Computed values

At the HSE06 at r2SCAN's lattice level, an oxygen–yttrium defect pair (O_N–Y_Al) in wurtzite AlN (charge -1, C1 but nearly Cs symmetry) shows a mean separation of the defect's oxygen atom from 2 neighbouring aluminum atoms of 1.769 Å.
At the HSE06 on r2SCAN geometries level, an In atom (neighbours O at 2.14, 2.19, 2.23, 2.27 and 2.50 Å; H at 1.79 Å; nearest metal In at 3.30 Å; 1.79 Å from the defect) at interstitial H (charge -1; as H on metal; nearest metals In at 1.8 Å, In at 2.2 Å, In at 2.8 Å, In at 3.0 Å and In at 3.3 Å) in amorphous In-Zn oxide (In:Zn = 5:1) (remark: such values missed their lab check, which had only other elements; a learned potential made the glass; the structure isn't a minimum in HSE06; usually not the lowest form at this charge) shows a ¹¹⁵In NQCC (C_Q) of -363 MHz and an asymmetry ηQ of the quadrupole coupling tensor of 0.07.
At the r2SCAN on HSE06 geometries level, an yttrium–zirconium defect pair (Y_Hf–Zr_Hf) in baddeleyite-type HfO2 (charge 0, spin 1/2, about C1 symmetry, nucleus: O with 2 Hf at 2.14 to 2.16 Å and 1 Y at 2.37 Å, with the most spin) shows an eQV_zz/h at the ¹⁷O nucleus of -11.3 MHz and a site spin magnetisation (Voronoi-cell integration) of 0.642 electrons.
At the RPBE on r2SCAN+rVV10 geometries level, a tetragonal P4mm PbZr0.5Ti0.5O3(001) ferroelectric capacitor with V(001) electrodes under short-circuit boundary conditions (16 cation planes thick, ending in (Zr,Ti)O2 below and PbO above, ordered alloy, bcc V strained to fit the film, single domain) (remark: not checked against measurements; the electrode is strained by up to 5.3%; an interface reacted; an energy is sensitive to spin) shows an energy of the up-polarized state relative to the down-polarized state of 0.07 J/m².
According to HSE06 hybrid DFT, Os on Zr's site in monoclinic ZrO2 [P21/c] (charge -1, spin 1/2, about C1 symmetry) has a total net spin on oxygen atoms of 0.17 electrons, a total net spin on osmium atoms of 0.82 electrons and a total net spin on zirconium atoms of 0.01 electrons.
According to HSE06 on r2SCAN geometries, a Zn atom (bonded to 4 O; 3.19 Å from the defect) at an O vacancy holding one H (charge -1; as H on metal; the missing O was bonded to 1 In and 3 Zn; nearest metals Zn at 1.9 Å, Zn at 2.1 Å, Zn at 2.1 Å, In at 2.2 Å and Zn at 3.1 Å) in amorphous In-Zn oxide (In:Zn = 1:3) (remark: such values missed their lab check; a learned potential made the glass; it may ionize in a larger cell; metals trap two of the electrons, and in HSE06 such forms are almost never as stable as charge +1) has a ⁶⁷Zn quadrupole coupling C_Q (eQV_zz/h) of -21.2 MHz.
According to DFT-LDA, non-polar orthorhombic (Pbcn) Hf0.5Zr0.5O2 (clamped to the polar phase's (101) plane at +3% biaxial strain, in its own lowest orientation, one quasi-random Hf16Zr16O64 cell) (remark: not checked against measurements) has a relative energy (polar Pca2_1 film = 0) of 78.3 meV per formula unit.
According to ωB97X-D3(BJ), the gas-phase oxidative addition Rh(CH2CHCH2)(CO)2 + SiHCl3 → RhH(CH2CHCH2)(SiCl3)(CO)2 has a Hirshfeld stockholder charge of the first reactant's rhodium atom of 0.16 e, a second reactant's reacting Si–H bond length of 1.47 Å, a second-reactant Mayer bond order for the Si–H bond that undergoes reaction of 0.94 and a Hirshfeld charge at the Si center of the second reactant of 0.35 e.
At the r2SCAN+rVV10 level, the band of the Si-C stretch of CH3 bonded to Si (one mode per cell) at the reacting site after the step SiMe3(NMe2) → SiMe3* + NMe2* on clean W(110) surface (1.1 nm² cell) (remark: such values missed their lab check in r2SCAN+rVV10; the product may have lower forms) shows a harmonic frequency of 656 cm-1.
According to r2SCAN meta-GGA, an O atom (bonded to 3 Ga; 3.00 Å from the defect) at interstitial H (charge -1; as a hydroxyl; nearest metals Ga at 2.4 Å, Ga at 2.4 Å, Ga at 2.9 Å, Ga at 3.3 Å and Ga at 3.4 Å) in glassy Ga2O3 (remark: such values missed their lab check; a learned potential made the glass; metals trap two of the electrons; includes a lasting rearrangement of the glass) has a ¹⁷O NMR quadrupolar coupling parameter C_Q of 4.39 MHz and an asymmetry ηQ of the quadrupole coupling tensor of 0.27.
At the PW6B95-D3(BJ)//ωB97X-D3(BJ) level, the gas-phase oxidative addition Ir(CH2CHCH2)(CO)2 + SiH4 → IrH(CH2CHCH2)(SiH3)(CO)2 (remark: the same calculation in ωB97M-V missed its lab check on activation energies) shows an activation enthalpy at 298 K relative to the separated reactants on the singlet surface of 1.2 kJ/mol.
According to r2SCAN meta-GGA, rock salt-type AlN:Fe (4.17% of cations) (stress-free, one quasi-random Al46Fe2N48 cell) (remark: the same calculation in HSE06 missed its lab check) has a calculated energy gap (counting any defect levels) of 1.06 eV.
At the transition-state theory on HSE06-D3(BJ)//r2SCAN+rVV10 with a ωB97M-V cluster correction level, the etch step H2O2(g) → H2O (near the surface, with no covalent bond to it) + O (on the site's neighbour Si and a further Si), with the surface's Si-Si parted (the first reaction of H2O2 near the Ge-Si back bond of (*Ge)(*Si)(*SiH)GeH) on H-terminated Si0.5Ge0.5(100)-(2×1) with one H per dimer atom (near the site: one Si that starts bonded to Si at 2.34, Si at 2.36, Si at 2.39 and Ge at 2.40 Å, 1.22 nm² cell) (remark: r2SCAN+rVV10 missed its lab check on barriers; another bond may react more easily; one random arrangement of the alloy) shows a log₁₀ of the barrier-crossing rate (s⁻¹ per free site) from the gas phase at 25 °C and 1 Torr of -16.2, a log₁₀ of the barrier-crossing rate (s⁻¹ per free site) from the gas phase at 250 °C and 1 Torr of -8.4, a log₁₀ of the barrier-crossing rate (s⁻¹ per free site) from the gas phase at 600 °C and 1 Torr of -3.9, a common logarithm of the rate coefficient in s⁻¹ for crossing the barrier from the adsorbed state at 25 °C of -10.1, a common logarithm of the rate coefficient in s⁻¹ for crossing the barrier from the adsorbed state at 250 °C of -0.7 and a common logarithm of the rate coefficient in s⁻¹ for crossing the barrier from the adsorbed state at 600 °C of 4.3.
According to ωB97M-V/SMD//B3LYP-D4 with no outer waters, [TiO(C3H4O3)(OH)2]²⁻ in aqueous solution (distorted trigonal bipyramidal, singlet, ligand bound by 1 alcohol O and 1 carboxyl O; ligand, in any protonation state: L-lactate) has a Wiberg bond order from Ti to the ligand's alcohol O of 0.63, a Ti-O(carboxyl) bond order (Wiberg) of 0.33, a Ti–oxo bond order (Wiberg) of 1.67, a minimum titanium–hydroxide Wiberg bond index of 0.65 and a maximum Ti–OH Wiberg bond index of 0.72.
At the r2SCAN-D4/SMD//B3LYP-D4 with no outer waters level, the aqueous equilibrium [Mn(H2O)6]³⁺ + C4H4O6²⁻ ⇌ [Mn(C4H4O6)(H2O)4]⁺ + 2 H2O (ligand, in any protonation state: L-tartrate) (remark: the same calculation in ωB97M-V/SMD missed its lab check; the method's mean absolute error on like measurements is 10.1 log units) shows a log stability constant (log₁₀ K) at 25 °C of 31.3.
At the ωB97M-V/SMD//B3LYP-D4 with no outer waters level, the aqueous [WOF3(OH)(H2O)]⁻ ion (distorted octahedral, doublet) shows a lowest W–F WBI of 0.52, a WBI_max(W–F) of 0.55, a W–oxo bond order (Wiberg) of 1.77, a WBO(W–OH) of 0.71 and a Wiberg bond index for W–O(aqua) of 0.18.